Q: What does r²SCAN give for Ca2Pd5Zn4 (space group Fmmm)?
A: The bulk modulus B_0 is 88 GPa.

Q: What does r²SCAN give for Ca3CuSn3 (space group C2/m)?
A: The ρλ along the worst axis is 77.7 ×10⁻¹⁶ Ω m².

Q: What does r²SCAN give for CaRh4Ga8 (space group I4/mmm)?
A: The average volume per atom is 15.7 A^3/atom.

Q: What does r²SCAN give for Ca2TmBiO6 (space group R3)?
A: The effective hole mass parallel to the ab plane is 5.7 m_0 and the hole effective mass along the c axis is 6.4 m_0.

Task: estimate the r²SCAN result for MgAg6Zn5 (space group Immm).
Answer: average interband ε₂ between 800 and 2500 nm 9.0

Q: What does r²SCAN give for ScPtZn2 (space group Pmmn)?
A: The second-order elastic constant C11 is 203 GPa, the second-order elastic constant C12 is 100 GPa, the second-order elastic constant C13 is 64.9 GPa, the second-order elastic constant C22 is 184 GPa, the second-order elastic constant C23 is 110 GPa and the second-order elastic constant C33 is 167 GPa.

Q: What does r2SCAN+rVV10 give for SbXe2F9 (space group Cc)?
A: The m_e* is 2.00 m_0.

Q: What does HSE give for SrPbZn2O2S2 (space group P3m1)?
A: The calculated minimum direct band gap is 3.37 eV, the calculated band gap including spin-orbit coupling is 3.16 eV and the calculated minimum direct band gap with spin-orbit coupling is 3.19 eV.